GGA-PBEsol run on tetragonal TiTlAuAg2Se4 (P-42m, no. 111) finished: CBM effective mass = 0.87 mₑ